{"compound": "CaFe₂Si₄O₁₂", "space_group": "C2", "method": "r2SCAN+U shifted to the HSE06 gap", "photon energy at which the direct absorption coefficient reaches 1 μm⁻¹ [eV]": 4.18, "calculated blueshift of the absorption onset from the bandgap [eV]": 0.09, "photon energy at which the direct absorption coefficient reaches 10 μm⁻¹ [eV]": 4.60, "α at 589 nm (direct transitions only) [per μm]": 0.00, "theoretical maximum power conversion efficiency of a 0.5 μm thick solar cell from direct absorption [%]": 0.0}
{"compound": "C₃₂H₂₈Br₂N₈O₂", "space_group": "P1̄", "method": "r2SCAN+rVV10 shifted to the HSE06 gap", "photon energy at which the direct absorption coefficient reaches 1 μm⁻¹ [eV]": 3.57, "calculated blueshift of the absorption onset from the bandgap [eV]": 0.01, "photon energy at which the direct absorption coefficient reaches 10 μm⁻¹ [eV]": 3.58, "α at 589 nm (direct transitions only) [per μm]": 0.00, "theoretical maximum power conversion efficiency of a 0.5 μm thick solar cell from direct absorption [%]": 1.0}
{"compound": "Rb2Th(BO3)2", "space_group": "R-3m", "method": "r2SCAN shifted to the HSE06 gap", "photon energy at which the direct absorption coefficient reaches 1 μm⁻¹ [eV]": 6.92, "calculated blueshift of the absorption onset from the bandgap [eV]": 1.23, "photon energy at which the direct absorption coefficient reaches 10 μm⁻¹ [eV]": 7.19, "α at 589 nm (direct transitions only) [per μm]": 0.00, "theoretical maximum power conversion efficiency of a 0.5 μm thick solar cell from direct absorption [%]": 0.0}
{"compound": "CmSb5O12", "space_group": "R-3m", "method": "r2SCAN shifted to the HSE06 gap", "photon energy at which the direct absorption coefficient reaches 1 μm⁻¹ [eV]": 4.88, "calculated blueshift of the absorption onset from the bandgap [eV]": 0.23, "photon energy at which the direct absorption coefficient reaches 10 μm⁻¹ [eV]": 5.05, "α at 589 nm (direct transitions only) [per μm]": 0.00, "theoretical maximum power conversion efficiency of a 0.5 μm thick solar cell from direct absorption [%]": 0.0}
{"compound": "CaFePuO₆", "space_group": "P3̄1c", "method": "r2SCAN+U shifted to the HSE06 gap", "photon energy at which the direct absorption coefficient reaches 1 μm⁻¹ [eV]": 2.76, "calculated blueshift of the absorption onset from the bandgap [eV]": 0.06, "photon energy at which the direct absorption coefficient reaches 10 μm⁻¹ [eV]": 2.81, "α at 589 nm (direct transitions only) [per μm]": 0.00, "theoretical maximum power conversion efficiency of a 0.5 μm thick solar cell from direct absorption [%]": 7.5}
{"compound": "Li3SnSiO4(BO3)", "space_group": "P21/m", "method": "r2SCAN shifted to the HSE06 gap", "photon energy at which the direct absorption coefficient reaches 1 μm⁻¹ [eV]": 6.14, "calculated blueshift of the absorption onset from the bandgap [eV]": 0.53, "photon energy at which the direct absorption coefficient reaches 10 μm⁻¹ [eV]": 7.06, "α at 589 nm (direct transitions only) [per μm]": 0.00, "theoretical maximum power conversion efficiency of a 0.5 μm thick solar cell from direct absorption [%]": 0.0}
{"compound": "Rb3PrTb2Se6", "space_group": "C2/m", "method": "r2SCAN+rVV10 shifted to the HSE06 gap", "remark": "4f levels left out", "photon energy at which the direct absorption coefficient reaches 1 μm⁻¹ [eV]": 3.33, "calculated blueshift of the absorption onset from the bandgap [eV]": 0.66, "photon energy at which the direct absorption coefficient reaches 10 μm⁻¹ [eV]": 3.44, "α at 589 nm (direct transitions only) [per μm]": 0.00, "theoretical maximum power conversion efficiency of a 0.5 μm thick solar cell from direct absorption [%]": 1.7}
{"compound": "CrTi₂V₃(PO₄)₆", "space_group": "P1", "method": "r2SCAN+U shifted to the HSE06 gap", "photon energy at which the direct absorption coefficient reaches 1 μm⁻¹ [eV]": 2.92, "calculated blueshift of the absorption onset from the bandgap [eV]": 0.02, "photon energy at which the direct absorption coefficient reaches 10 μm⁻¹ [eV]": 5.03, "α at 589 nm (direct transitions only) [per μm]": 0.00, "theoretical maximum power conversion efficiency of a 0.5 μm thick solar cell from direct absorption [%]": 3.9}